compound & space group & system & functional & remark & result \\
\hline
MgZnSe$_2$ & P-4m2, tetragonal & germanium at the zinc position, ordered alloy & r2SCAN+rVV10 with HSE06 band edges & - & highest stable charge 2 e; lowest stable charge 0.00 e \\
alpha-alumina & - & calcium-zinc pair ($\mathrm{Ca_{Al}}$–$\mathrm{Zn_{Al}}$), charge -1, spin 1/2, about C1 symmetry, nucleus: O with 3 Al at 1.85 to 1.97 Å, with the most spin & HSE06 hybrid DFT & - & isotropic ¹⁷O hyperfine coupling a -65.0 MHz; axial ¹⁷O hyperfine coupling b (A∥ = a + 2b) -80.9 MHz; quadrupole coupling eQVzz/h of ¹⁷O -7.65 MHz; field-gradient asymmetry η 0.34; net spin on the atom (in its Voronoi cell) 0.491 electrons; net s spin on the atom (in its PAW sphere) 0.012 electrons \\
Si$_3$H$_8$ on Si-terminated tetragonal MoSi$_2$(112) in the presence of preadsorbed bromine (6.5 × 10¹⁴ atoms/cm²) & - & slab area 1.24 × 10⁻¹⁴ cm² per cell & optB88-vdW//rev-vdW-DF2 & the same calculation in rev-vdW-DF2 missed its lab check on clean surfaces; the surface itself rearranges; the layer has a lower arrangement that the search missed & adsorption energy (negative if bound) -0.60 eV; change in adsorption energy from the clean surface (positive if weaker) 0.04 eV \\
silicon (Si) & - & gold-sulfur pair ($\mathrm{Au_{Si}}$–$\mathrm{S_{Si}}$), charge +1, spin 1, about C3v symmetry, nucleus: S with 3 Si at 2.32 Å and 1 Au at 2.71 Å, part of the defect, 2.71 Å from the atom with the most spin & PBEsol on HSE06 geometries & the ground state is unsure & quadrupole coupling eQVzz/h of ³³S 18.5 MHz; net spin on the atom (in its Voronoi cell) 0.024 electrons \\
zinc-blende GaP & F-43m & Sn on P's site, charge +1, spin 1, about C3v symmetry & PBEsol on HSE06 geometries & the ground state is unsure & net spin on all the Ga atoms 0.56 electrons; net spin on all the P atoms 1.02 electrons; net spin on all the Sn atoms 0.42 electrons \\
N_O near the SiO$_2$/Al$_{0.25}$Ga$_{0.75}$N polar-face interfaces & - & 1.1 Å into the amorphous SiO2 from interface 1, the metal face, (0001), of Al0.25Ga0.75N against SiO2, at a site bonded to 1 Al + 1 Si, Fermi level at the VBM of Al0.25Ga0.75N, against N2 molecules and O2 molecules & r2SCAN meta-GGA & one site in one model; not checked against measurements & formation energy (charge +2) 4.40 eV; formation energy (charge +1) 4.48 eV; formation energy (charge 0) 5.38 eV; formation energy (charge -1) 7.51 eV \\
amorphous mixed oxide of indium, gallium and zinc in the atomic proportions 5:1:6 & - & O atom (bonded to 4 In; 3.12 Å from the defect) at an O vacancy (charge 0; the missing O was bonded to 2 In and 2 Zn; nearest metals In at 1.7 Å, Zn at 1.7 Å, In at 2.4 Å, Zn at 2.7 Å and Zn at 3.1 Å) & r2SCAN meta-GGA & such values missed their lab check; a learned potential made the glass; the sign means little, as η is near 1 & quadrupole coupling C_Q of ¹⁷O 1.74 MHz; field-gradient asymmetry η 0.90 \\
the reaction Si2H6* → SiH3SiH2* + H* on Ir(111) precovered with 2.5 Me-amd per nm² & - & 1.61 nm² cell, Me-amd: N,N'-dimethylacetamidinate & r2SCAN+rVV10//rev-vdW-DF2 & the same calculation in rev-vdW-DF2 missed its lab check on clean surfaces' barriers; the saddle is mainly another motion than the bond's breaking; further bonds break past the saddle & energy of the transition state relative to the gas-phase reactant -0.30 eV \\
amorphous In-Ga-O with In:Ga = 1:5 & - & O atom (bonded to 3 Ga; 3.19 Å from the defect) at an O vacancy (charge +2; the missing O was bonded to 1 In and 2 Ga; nearest metals Ga at 2.1 Å, Ga at 2.4 Å, In at 2.5 Å, Ga at 3.6 Å and Ga at 3.6 Å) & LAK on r2SCAN geometries & such values missed their lab check; a learned potential made the glass; includes a lasting rearrangement of the glass; the sign means little, as η is near 1 & quadrupole coupling C_Q of ¹⁷O 4.66 MHz \\
polar orthorhombic Hf$_{0.5}$Zr$_{0.5}$O$_2$ whose cation sites are 12.5% La and 6.25% Ti, with 3.12% of the O sites vacant to compensate & - & cell and ions relaxed to zero stress, single Hf$_{13}$Zr$_{13}$La$_4$Ti$_2$O$_{62}$ SQS cell, single-domain state, 1 along the long axis, 3 along P measured from the fluorite phase & r2SCAN meta-GGA & not checked against measurements & elastic constant C44 63 GPa; elastic constant C55 54 GPa; elastic constant C66 80 GPa \\
amorphous In-Ga-Zn oxide (In:Ga:Zn = 2:3:1) & - & O atom (bonded to 1 In and 2 Ga; 2.81 Å from the defect) at an O vacancy holding two H (charge +2; as one H on metal and a hydroxyl; the missing O was bonded to 2 In and 1 Ga; nearest metals Ga at 1.8 Å, In at 2.1 Å, In at 2.5 Å, Ga at 2.9 Å and Zn at 3.1 Å) & r2SCAN meta-GGA & not checked against measurements; a learned potential made the glass; without the cell's charged background, about 0.2 eV higher per unit of positive charge; with the core hole its sign may differ & initial-state O 1s binding-energy shift (relative to its element's mean in the defect-free film) 0.90 eV; initial-state O 1s binding-energy shift (relative to the same atom without the defect) 0.39 eV \\
acac loss from adsorbed Zn(C$_2$H$_5$)(acac), giving Zn(C$_2$H$_5$)* + acac*, on Pt(111) & - & acac: acetylacetonate & RPBE//rev-vdW-DF2 & this method puts whole depositions too far uphill; a bond is so stretched that an adsorbate may be little more than its pieces; a pose with a barely broken bond is lower & reaction energy (each species adsorbed separately) 0.06 eV \\
Si-Si bond of the SiGe cluster model SiF$_3$-Si(SiH$_3$)(GeH$_3$)$_2$ undergoing oxidation by HO$_2$⁻ in aqueous solution & - & explicit solvation by 3 extra waters, 1 molar etchant, oxidation in more than one elementary step & ωB97M-V/C-PCM//B3LYP-D4 & this method missed its lab check & Gibbs energy of the reactant complex relative to the separated reactants (25 °C) 19.3 kJ/mol; Gibbs energy of the intermediate relative to the separated reactants (adduct, 25 °C) -65.0 kJ/mol; Gibbs energy of the second transition state relative to the separated reactants (Si-O forms, Si-Si breaks, O-O breaks and H transfer, 25 °C) -27.9 kJ/mol; Gibbs energy of the product complex relative to the separated reactants (25 °C) -583.0 kJ/mol \\
In_Hf point defect close to the interface of amorphous HfO$_2$ on amorphous In$_2$O$_3$ & - & at a depth of 1.3 Å in amorphous HfO$_2$ from interface 1, 6-fold coordinated by O & r2SCAN meta-GGA & one site in one model; shallow levels aren't counted & stable charge with the Fermi level at the VBM of amorphous In2O3 1 e; stable charge with the Fermi level at the CBM of amorphous In2O3 -1 e \\
BaTiO$_3$ in the perovskite structure with 1 Y and 1 F substituting for Ti and O, respectively, per 8 f.u. & - & most stable configuration found, fully relaxed, P1 symmetry, pseudocubic a ≤ b ≤ c, clamped single-domain values at 0 K & DFT (PBEsol) & the same calculation in r2SCAN+rVV10 missed its lab check; the cell is polar, so this may be a frozen ferroelectric's response & permittivity between fields of ±1 MV/cm (along a) 44.1; polarization induced by 1 MV/cm (along a, in the softer sense) 4.48 μC/cm²; energy density stored at 1 MV/cm (along a, in the softer sense) 2.49 J/cm³ \\
N on O's site with added H near the interface of amorphous Al2O3 on β-Ga2O3(-201) & - & depth 3.3 Å in β-Ga$_2$O$_3$ (from interface 1) & HSE06 hybrid DFT & one site in one model; the passivant doesn't stay bonded at the defect; its depth differs with its charge; this method missed its lab check & isotropic N-14 hyperfine coupling of the atom with the most spin (charge state +4) 32.4 MHz \\
Si_Mg-doped MgZnO$_2$ (Pmc21) at 6.25% site fraction, 1.3×10²¹ Si/cm³ & - & long-range-ordered alloy, regularly spaced neutral dopants, constrained to the pristine r2SCAN cell, no SO coupling & r2SCAN meta-GGA & not checked against measurements & dopant scattering potential for electrons (rms matrix element times cell volume, between states 0.74 Å⁻¹ apart and 1.26 eV from the band edge) 48 eV Å³ \\
Co(CO)$_3$(NO)* → Co(CO)$_3$* + NO* on CO-precovered (3.4 nm⁻²) Co/Si-terminated CoSi(100) & - & slab area 1.17 × 10⁻¹⁴ cm² per cell & optB88-vdW//rev-vdW-DF2 & the same calculation in rev-vdW-DF2 missed its lab check on clean surfaces' barriers; the barrier may be too high, as the path starts above the reactants' lowest state & energy of the transition state relative to the gas-phase reactant -1.54 eV \\
Si on Ga's site with added H near the interface of Al2O3 on GaN(0001) & - & in the GaN, 6.1 Å away from interface 1 with Al$_2$O$_3$, gallium face (0001) & HSE06 hybrid DFT & one site in one model; the passivant doesn't stay bonded at the defect; this method missed its lab check & transition level above valence band of GaN (+2/0) 2.43 eV \\
vacancy-compensated Sr-doped Pca2₁ Hf$_{0.5}$Zr$_{0.5}$O$_2$, Sr on 6.25% of cation sites and vacancies on 3.12% of O sites & - & (111) epitaxial film, -2% biaxial strain, alloy modeled by one Hf$_{15}$Zr$_{15}$Sr$_2$O$_{62}$ SQS, polarization reversal of 32 formula units along the lowest path found without constraints & DFT (PBEsol) & not checked against measurements; the path passes a structure below both polar states & switching barrier 21.1 meV per formula unit \\
a bilayer of GaSe-type GaInS2 (S-In-Ga-S from the bottom) on GaSe sliding from AbbA BccB to AbbA CaaC stacking & - & sites lettered from the bottom, anions in capitals, strained to a common lattice & DFT-LDA & not checked against measurements & lattice constant 3.684 Å; change in the electrostatic potential step (vacuum above minus below) 32.9 mV; switchable 2D polarization (half the magnitude of the change in the vertical dipole per area) 0.146 pC/m; sliding barrier (out of AbbA CaaC stacking) 15.99 meV per unit cell; sliding barrier per area (out of AbbA CaaC stacking) 1.360 meV/Å²; sliding barrier (out of AbbA BccB stacking) 13.57 meV per unit cell \\
bare anatase TiO2(101) & - & Cl atom (in ClF2; bonded to 2 F, and to O of the surface) of reacted ClF3 (split into ClF2 (on O) and F (on Ti)), coverage 0.86 per nm² & r2SCAN ΔSCF on r2SCAN+rVV10 geometries & not checked against measurements; other products may be lower & initial-state part of the Cl 2p3/2 shift (relative to Cl bonded to 3 F in gaseous ClF3) -0.49 eV \\
Si diffusion along the coincidence interface of Rh(111) with β-Si3N4(0001) & - & matched at 25:3 surface cells, rotated by 30°, Si3N4 strained by 2% and 2% & r2SCAN meta-GGA & this method missed its lab check; an idealized interface & migration barrier of the pair of substitutional Si and a vacancy on Rh sites (along [-101]) 1.82 eV; migration barrier of the pair of substitutional Si and a vacancy on Rh sites (along [1-21]) 1.82 eV; migration barrier of the Si interstitial or interstitialcy (along [-101]) 1.86 eV; migration barrier of the Si interstitial or interstitialcy (along [1-21]) 1.86 eV \\
initially clean GaAs(110) after adsorption of 3.0 H atoms per nm² & - & removal of one surface atom as AsH3(g), periodic surface cell, 1.35 nm² in area & HSE06//r2SCAN+rVV10 & not checked against measurements; an upper bound & removal energy (at the easiest site found, with any ligands taken from the surface) 2.34 eV \\